MnFe2GeO6 (R-3) was studied in r2SCAN+U, where its density ρ equals 5.39 g cm⁻³ and its E_hull (compound itself excluded from the hull) equals 28 meV per atom.

Within r2SCAN meta-GGA, PbCuNiF6 (P21) is found to have a density ρ of 5.94 g cm⁻³, an E_hull (compound itself excluded from the hull) of 54 meV per atom and an atomization energy per atom of 4.02 eV atom⁻¹.

LaNiC2 (Cc) was studied in r2SCAN meta-GGA, where its density ρ equals 6.69 g cm⁻³, its E_hull (compound itself excluded from the hull) equals 15 meV per atom, its atomization energy per atom equals 6.28 eV atom⁻¹ and its density of states at the Fermi level equals 0.41 per eV per atom.

BeAl2GeO6 (Pmn21) was studied in r2SCAN meta-GGA, where its density ρ equals 4.46 g cm⁻³ and its atomization energy per atom equals 5.96 eV atom⁻¹.

LiCo2CrO4 (P2/m) was studied in r2SCAN+U, where its density ρ equals 5.50 g cm⁻³.

BeClF (P212121) was studied in r2SCAN meta-GGA, where its density ρ equals 2.13 g cm⁻³, its E_hull (compound itself excluded from the hull) equals 16 meV per atom and its atomization energy per atom equals 4.53 eV atom⁻¹.

cubic K2PtBr6 was studied in r2SCAN meta-GGA, where its density ρ equals 4.47 g cm⁻³, its E_hull (compound itself excluded from the hull) equals -86 meV per atom and its atomization energy per atom equals 2.86 eV atom⁻¹. In the lab, it shows a density of 4.57 g/cm³ (J1_1 type, X-ray density).

Fe3Al2Ge3 (P-1) was studied in r2SCAN meta-GGA, where its density ρ equals 6.88 g cm⁻³, its E_hull (compound itself excluded from the hull) equals 117 meV per atom and its atomization energy per atom equals 4.13 eV atom⁻¹.